Calculated properties

r2SCAN+rVV10 run on amorphous InGaZnO₄ slab with an areal density of 6.9 OH per nm², etch step HF(g) → F (on 1 In) + H (on 1 O) (HF splitting its H-F bond, starting over Zn and O), in-plane supercell area: 1.16 nm2 (remark: one patch of a glass that a learned potential made; the surface is metastable, as it has a lower form) finished: F-H separation at the saddle point (bond broken in the reaction) = 1.02 Å, ν_imag of the transition state (lower bound) = 55 cm⁻¹
r2SCAN+rVV10 run on bare Ir(111), etch step HF(g) → F (on 1 Ir) + H (on 1 Ir) (HF breaking its H-F bond), 1.02 nm² cell finished: F-H separation at the saddle point (bond broken in the reaction) = 1.31 Å, ν_imag of the transition state (lower bound) = 1038 cm⁻¹
r2SCAN+rVV10 run on otherwise H-terminated 4H-SiC(0001) with bilayer steps, reaction F* + H* → HF(g) (recombinative desorption) at two neighbouring atoms of a step's edge (C-F and C-H), 2.62 nm² simulation cell (remark: other bonds change too; the surface rearranged as it relaxed) finished: TS distance between the F and H atoms that become bonded = 1.23 Å, TS bond length of the C–H bond that is cleaved = 1.32 Å, TS bond length of the C–F bond that is cleaved = 2.84 Å, lower bound on the magnitude of the imaginary frequency at the transition state = 1421 cm⁻¹